DFT results

formula; case; method; remark; segregation energy from substitutional solution in the MoSi2 bulk (negative when the solute is bound) [eV]
W substituting for Si at the (211) twin boundary in C11b MoSi2; substituting for Si 1.2 Å from the boundary plane, one solute atom per 0.85 nm²; r2SCAN meta-GGA; not checked against measurements; -1.58